Calculated properties

Task: estimate the B3LYP-D4/C-PCM result for TS2 for the aqueous HO₂⁻ oxidation of the Si-Ge bond in the SiF₃-Ge(GeH₃)₃ cluster model of SiGe (3 further explicit waters, etchant at 1 mol/L, multistep oxidation; at this point: Ge-O forms, Si-Ge breaks, O-O breaks and H transfer).
Answer: Si(central)–Ge(leaving) bond length 2.543 Å and imaginary frequency magnitude 422 cm-1

Q: What does HSE06 give for interstitial H near the interface of pseudomorphic In0.5Ga0.5P on GaAs(001) (7.1 Å into the GaAs from interface 1, bonded to 1 As + 1 Ga at charge +1, bonded to 1 Ga at charge -1) (remark: one site in one model; this method missed its lab check)?
A: The energy of the +1/-1 transition level relative to the valence-band edge of GaAs is 0.81 eV, the distance below the GaAs CBM of the Fermi level at which charge states +1 and -1 have equal formation energy is 0.44 eV, the energy of the +1/-1 transition level relative to the valence-band edge of In₀.₅Ga₀.₅P is 1.16 eV and the distance below the In₀.₅Ga₀.₅P CBM of the Fermi level at which charge states +1 and -1 have equal formation energy is 0.60 eV.

Task: estimate the rev-vdW-DF2 result for additional O adatom on Rh(211) already carrying 16.9 O atoms/nm² (1.07 nm² cell) (remark: the surface itself rearranges; an adsorbed state may be short-lived; the layer has a lower arrangement that the search missed; may include a further rebuilding of the surface; the layer is metastable).
Answer: ΔΦ (after minus before adsorption) -0.38 eV

Task: estimate the optB88-vdW//rev-vdW-DF2 result for the elementary step Cu(CH₃NC(CH₃)NCH₂)* -> Cu* + CH₃NC(CH₃)NCH₂* over Al/Cu-terminated η2-CuAl(001), axis setting b < c < a (remark: the same calculation in rev-vdW-DF2 missed its lab check).
Answer: activation barrier relative to the adsorbed reactant 0.54 eV

Task: estimate the HSE06 on r²SCAN geometries result for an W atom inserted into amorphous GeSe (charge 0, mean over cells' lowest sites) (remark: not checked against measurements; a learned potential made the glass).
Answer: solution energy (atomic W reference) -6.53 eV

Q: What does transition-state theory on r²SCAN+rVV10 give for one Ne atom in amorphous phase of Y₂Si₂O₇ (at one cell's bottleneck, in a ring of 3 Y, 2 Si and 5 O atoms, centred 1.42 Å from the nearest atom of the undisturbed glass, closest contact Ne to O 2.32 Å) (remark: not checked against measurements; a learned potential made the glass; bonds of the glass change; uncertain by an order of magnitude or more; a real film may be far more permeable)?
A: The log10 permeability coefficient (mol m⁻¹ s⁻¹ Pa⁻¹) for that cell at 25 °C, dilute gas is -36.8, the log10 permeability coefficient (mol m⁻¹ s⁻¹ Pa⁻¹) for that cell at 200 °C, dilute gas is -28.4, the log10 permeability coefficient (mol m⁻¹ s⁻¹ Pa⁻¹) for that cell at 400 °C, dilute gas is -24.1 and the log10 permeability coefficient (mol m⁻¹ s⁻¹ Pa⁻¹) for that cell at 900 °C, dilute gas is -19.8.

Q: What does r²SCAN with semicore states give for a Zn atom (bonded to 4 O at 1.90 to 2.03 Å) in amorphous ternary oxide containing indium and zinc in a mole ratio of 1 to 3 (defect-free, quenched sample 6) (remark: such values missed their lab check; a learned potential made the glass)?
A: The C_Q (e²qQ/h) of ⁶⁷Zn is 26.5 MHz.

Task: estimate the r²SCAN+rVV10//rev-vdW-DF2 result for solid Al3Dy(Me)12 (molecular crystal, space group P21/c, 8 formula units per primitive cell) (remark: the same calculation in rev-vdW-DF2 missed its lab check on differences between like compounds).
Answer: electronic sublimation energy (no vibrational corrections) 121.0 kJ/mol and enthalpy of sublimation at 298 K, estimated as the static sublimation energy minus 2RT 116.1 kJ/mol

Q: What does r²SCAN ΔSCF on r²SCAN+rVV10 geometries give for a C atom (bonded to 3 H and In; C-In 2.17 Å) of intact adsorbed InMe3 on pristine GaN(101̄0) (coverage 1.01 per nm²) (remark: its lab check passed, but had no case like this; at best metastable, as a reacted form is lower)?
A: The C 1s binding energy (referenced to the vacuum level of the adsorbate-free surface, calibrated to one measured line) is 288.25 eV.

Q: What does r²SCAN-D4/SMD//B3LYP-D4 give for H₃PO₄-assisted hydrolysis of the Si–O bond in SiF₃-OH in water (3 further explicit waters, etchant at 1 mol/L, associative path) (remark: this method missed its lab check; in ωB97M-V/SMD it lies below a neighboring minimum, so is no barrier from that side; a structure keeps a stray imaginary mode)?
A: The free energy of the H-transfer transition state TS3 relative to the isolated reactants at 25 °C is 6.1 kJ/mol.

Task: estimate the RPBE on rescaled r²SCAN geometries result for an extra C atom in amorphous Ta50C25N25 (in one cell, at the highest saddle of the easiest endless path, with nearby atoms N 1.92, Ta 2.10, Ta 2.16, Ta 2.18, Ta 2.33 Å away, without zero-point energy) (remark: not checked against measurements; a most stable site has a host atom moved to another place, and a lower one may have been missed; exchange with the host's own atoms wasn't searched, and may be easier; for H in metallic glasses such barriers are mostly above the measured ones; a learned potential made the glass).
Answer: activation barrier for diffusion 3.03 eV

Task: estimate the HSE06 result for the F-Sr pair (FO–SrHf) in HfZrO₄ (Pc) (polar orthorhombic phase, Hf and Zr in alternate (001) planes, charge 0, spin 1/2, on the O site with 2 Hf and 1 Zr at a mean 2.11 Å, about C1 symmetry, nucleus: O with 2 Hf at 2.05 to 2.13 Å and 1 Zr at 2.17 Å, 2.71 Å from the atom with the most spin) (remark: this charge is never the stable one; the defect's images may have set the spin's place).
Answer: isotropic ¹⁷O HFCC -4.98 MHz, ¹⁷O dipolar hyperfine coupling T (A∥ = a_iso + 2T) -5.16 MHz, ¹⁷O NQCC 1.16 MHz, η_Q 0.58, spin density integrated over the atom's Voronoi cell 0.028 electrons and s contribution to the site's PAW-sphere spin magnetisation 0.001 electrons

Task: estimate the r²SCAN+rVV10 result for wurtzite GaN co-doped with Li (12.5% of cation sites) and Ti (25% of cation sites) (stress-free, one quasi-random Ga30Ti12Li6N48 cell, uniform polarization reversal through the layered hexagonal structure).
Answer: mean anion–cation relative displacement 1.159 Å and effective charge per anion over the polarisation reversal path -3.03 e

Task: estimate the rev-vdW-DF2 result for an adlayer of NH3 on Ir(100) (1.19 nm² cell).
Answer: work function at an adsorbate density of 0.8 nm⁻² 4.90 eV, mean Bader charge per adsorbate at 0.8 per nm² 0.23 e, work function at an adsorbate density of 3.4 nm⁻² 3.01 eV, mean Bader charge per adsorbate at 3.4 per nm² 0.17 e, work function at an adsorbate density of 5.0 nm⁻² 2.46 eV and mean Bader charge per adsorbate at 5.0 per nm² 0.10 e

Q: What does optB86b-vdW on r²SCAN geometries give for Mo solute in Ni₃Si (Pm3̄m) (rich limits set by the pure elements or spontaneous vacancies, ignoring other compounds) (remark: the same calculation in r2SCAN missed its lab check; this route is in doubt)?
A: The equilibrium E_a for Ni-vacancy-assisted diffusion from the ground-state site, Ni-rich is 3.88 eV and the equilibrium E_a for Ni-vacancy-assisted diffusion from the ground-state site, Si-rich is 1.67 eV.

Task: estimate the HSE06 on r²SCAN geometries result for an O atom (bonded to 3 In and 1 Zn; 3.16 Å from the defect) at interstitial H (charge -1; as H on metal; nearest metals Ga at 1.6 Å, In at 2.0 Å, Zn at 3.0 Å, Ga at 3.1 Å and In at 3.5 Å) in a-InGaZnO (In:Ga:Zn = 2:3:1) (remark: such values missed their lab check; a learned potential made the glass; usually not the lowest form at this charge; includes a lasting rearrangement of the glass).
Answer: nuclear quadrupole coupling constant C_Q of ¹⁷O -1.51 MHz

Q: What does r2SCAN give for an O atom (bonded to 1 Ga and 2 Zn; 2.81 Å from the defect) at interstitial H (charge -1; as H on metal; nearest metals Zn at 1.6 Å, Ga at 1.8 Å, Zn at 2.9 Å, Ga at 3.0 Å and Ga at 3.3 Å) in a-InGaZnO (In:Ga:Zn = 1:1:2) (remark: not checked against measurements; a learned potential made the glass; usually not the lowest form at this charge; includes a lasting rearrangement of the glass; without the cell's charged background, about 0.2 eV higher per unit of positive charge; with the core hole its sign may differ)?
A: The initial-state O 1s core-level binding energy shift relative to the O average in the defect-free film is -0.24 eV and the ΔE_B(O 1s, initial state) with respect to the same site in the defect-free cell is -0.31 eV.

Q: What does r2SCAN give for an In atom (bonded to 6 O; 3.36 Å from the defect) at interstitial H (charge -1; as H on metal; nearest metals In at 1.8 Å, In at 2.1 Å, Zn at 3.0 Å, In at 3.1 Å and In at 3.4 Å) in a-InGaZnO (In:Ga:Zn = 4:1:1) (remark: such values missed their lab check, which had only other elements; a learned potential made the glass; usually not the lowest form at this charge; the sign means little, as η is near 1)?
A: The indium-115 quadrupolar coupling C_Q is 220 MHz and the asymmetry parameter η of the electric field gradient tensor is 0.97.

Q: What does HSE06-D3(BJ)//r²SCAN+rVV10 give for the reaction Si3H8(g) → SiH(SiH3)2* + H* (dissociative adsorption; SiH(SiH3)2 goes to the Ge atom and H to the Sn atom) at the two atoms of one dimer (bare Ge and bare Sn) on otherwise H-saturated Ge(001)(2×1) (2.56 nm² cell) (remark: not checked against measurements)?
A: The adsorption energy before reaction, E(adsorbed) − E(separated) is -0.86 eV and the reaction energy from separated reactants to product is -1.95 eV.

Q: What does CCSD(T)//ωB97X-D3(BJ) give for e + W(CO)₃(NH₃) → NH₃ + W(CO)₃+ + 2e (dissociative ionization, gas phase) (remark: not checked against measurements)?
A: The E_th (thermochemical, 0 K) is 9.70 eV.

Task: estimate the r²SCAN ΔSCF result for a Ga atom (neighbours O at 1.87, 1.93, 1.93, 1.95 and 1.97 Å; nearest metal Ga at 2.86 Å) in amorphous Ga2O3 (defect-free, quenched sample 8) (remark: not checked against measurements; a learned potential made the glass).
Answer: Ga 2p chemical shift in binding energy, referenced to the average of all Ga sites in the defect-free film -0.12 eV

Task: estimate the transition-state theory on r²SCAN+rVV10 result for the reaction Zn-O + H2 → Zn-H + H-O of one molecule with one Zn-O bond in amorphous ZnSnO3 (at one 2.07 Å bond picked as typical, with the attacked Zn bonded to 4 O, and the leaving O to 3 Zn and 1 Sn at angles of 80°, 109° and 125° to the bond) (remark: not checked against measurements; a learned potential made the glass; other bonds change too; may be several orders of magnitude too high; the search is unsure in glasses with a metal; reducing the cations instead may be far more favourable; includes the molecule's move from another atom, where it may react more easily; a higher saddle may lie on the way; no tunnelling or back reaction).
Answer: common logarithm of the rate constant in s⁻¹ at T = 25 °C, given a molecule neighboring the bond -6.3

Task: estimate the PBEsol result for the band of the bend of CH bonded to two O (the lower in wavenumber of 2 such; one mode per cell) at the reacting site after the step O-Ru(C5H5)* + HCOOH → O-Ru(O2CH)* + CpH (earlier: RuCp2 binds at O-H and loses Cp as CpH) on α-cristobalite SiO2(101) with 4.9 single silanols per nm² (1.6 nm² cell) (remark: not checked against measurements; the product may have lower forms).
Answer: infrared intensity I_⊥ (per cell, field perpendicular to the surface plane) 11 km/mol

Task: estimate the G0W0@ωB97X-D3(BJ)//ωB97X-D3(BJ) result for gaseous InOCl (name: chlorooxoindium) (remark: not checked against measurements).
Answer: binding energy of occupied level 8 counted down from the HOMO, degenerate levels counted once 28.3 eV